First-principles data

crystal	symmetry	system	method	result
AuCuIn4	P4/mmm, tetragonal	-	PBEsol	lowest q = 0 optical phonon frequency ν_opt (minus sign if imaginary) 66.84 cm^-1
BaO8P2Si	C2/m, monoclinic	-3% [010] uniaxial strain	r2SCAN	lowest q = 0 optical phonon frequency ν_opt (minus sign if imaginary) 48.78 cm^-1; ⟨ε∞⟩ 2.712; long-wavelength refractive index n∞ averaged over polarisation directions 1.647
Al7P4Sb3	R3m	-	r2SCAN	lowest q = 0 optical phonon frequency ν_opt (minus sign if imaginary) 37.46 cm^-1; mean phonon thermal conductivity κph at a temperature of 300 K 25.51 W/m·K; κ_lat ⊥ c at room temperature 32.03 W/m·K; average lattice thermal conductivity of the isotopically pure crystal at room temperature 25.80 W/m·K
AuZnIn	F-43m	-	LDA	lowest q = 0 optical phonon frequency ν_opt (minus sign if imaginary) 123.7 cm^-1
HfPdAgAl	F-43m	at 20 GPa	PBEsol	lowest q = 0 optical phonon frequency ν_opt (minus sign if imaginary) 132.9 cm^-1
CdHgSSe3Zn2	Cm, monoclinic	(001)-plane biaxial strain: -1.5%	PBEsol	lowest q = 0 optical phonon frequency ν_opt (minus sign if imaginary) 23.41 cm^-1
Mo2SSeTe2	R3m, rhombohedral	(0001)-plane biaxial strain: +2.4%	r²SCAN+rVV10	lowest q = 0 optical phonon frequency ν_opt (minus sign if imaginary) 26.63 cm^-1
chalcopyrite copper gallium selenide	-	-1.6% [100] uniaxial strain	PBEsol	lowest q = 0 optical phonon frequency ν_opt (minus sign if imaginary) 62.96 cm^-1